Calculated properties

1. Ni(N2)⁺(g) → Ni(g) + N2⁺(g): ωB97M-V//ωB97X-D3(BJ) (remark: not checked against measurements; unsure, as CCSD(T) disagrees) dissociation energy (T = 0 K) 9.56 eV
2. CHBr⁺ + Cl dissociation pathway of isolated CHClBr⁺: ωB97M-V//ωB97X-D3(BJ) (remark: not checked against measurements) dissociation energy (T = 0 K) 4.52 eV
3. gas-phase dissociation ZrCp2Cl2⁺ → ZrCpCl2 + Cp⁺: ωB97M-V//ωB97X-D3(BJ) (remark: not checked against measurements) dissociation energy (T = 0 K) 3.61 eV
4. gas-phase dissociation InH2(OMe)⁻ → InH2 + OCH3⁻: ωB97M-V//ωB97X-D3(BJ) (remark: not checked against measurements) dissociation energy (T = 0 K) 2.50 eV
5. gas-phase dissociation IrCp(CO)(PF3)⁻ → Ir(CO)(PF3)⁻ + Cp: ωB97M-V//ωB97X-D3(BJ) (remark: not checked against measurements) dissociation energy (T = 0 K) 2.66 eV
6. gas-phase fragmentation reaction [Sb(CF3)3]⁺ → [CF3]⁺ + Sb(CF3)2: ωB97M-V//ωB97X-D3(BJ) (remark: not checked against measurements) dissociation energy (T = 0 K) 1.21 eV
7. unimolecular decomposition of the free PdI cation to I + Pd⁺: ωB97M-V//ωB97X-D3(BJ) (remark: not checked against measurements; includes a large, rough spin-orbit shift; a ground state's spin is unsure) dissociation energy (T = 0 K) 1.52 eV
8. removal of a neutral CF fragment from C2F3⁺ in vacuum to leave CF2⁺, parent molecule: trifluorovinyl radical: ωB97M-V//ωB97X-D3(BJ) (remark: not checked against measurements; a ground state's spin is unsure) dissociation energy (T = 0 K) 4.20 eV
9. gas-phase dissociation PMe⁺ → P + CH3⁺: ωB97M-V//ωB97X-D3(BJ) (remark: not checked against measurements) dissociation energy (T = 0 K) 3.86 eV
10. gas-phase dissociation GeCl3(acac)⁺ (rearranged) → GeCl2(acac) + Cl⁺, acac: acetylacetonato: ωB97M-V//ωB97X-D3(BJ) (remark: not checked against measurements) dissociation energy (T = 0 K) 7.50 eV
11. the gas-phase dissociation In(MeCp)Me2⁻ (rearranged) → In(MeCp)Me + CH3⁻: ωB97M-V//ωB97X-D3(BJ) (remark: not checked against measurements) dissociation energy (T = 0 K) 3.01 eV
12. the gas-phase dissociation ZrH3(SH)⁺ (rearranged) → ZrH2(SH)⁺ + H: ωB97M-V//ωB97X-D3(BJ) (remark: not checked against measurements) dissociation energy (T = 0 K) 2.13 eV
13. the gas-phase dissociation HfCl2(NEt2)⁻ → HfCl(NEt2)⁻ + Cl: ωB97M-V//ωB97X-D3(BJ) (remark: not checked against measurements) dissociation energy (T = 0 K) 5.49 eV
14. gas-phase dissociation SiCl(NMe2)3⁺ → SiCl(NMe2)2⁺ + NMe2: ωB97M-V//ωB97X-D3(BJ) (remark: not checked against measurements) dissociation energy (T = 0 K) 2.33 eV
15. gas-phase dissociation PCl2(NHtBu)⁻ (in loosely held pieces) → PCl(NHtBu) + Cl⁻: ωB97M-V//ωB97X-D3(BJ) (remark: not checked against measurements) dissociation energy (T = 0 K) 0.99 eV
16. gas-phase dissociation HfF4(OH2)⁺ (in loosely held pieces) → HfF4 + H2O⁺: ωB97M-V//ωB97X-D3(BJ) (remark: not checked against measurements; DFT may falsely share the charge between the ion's pieces) dissociation energy (T = 0 K) 1.28 eV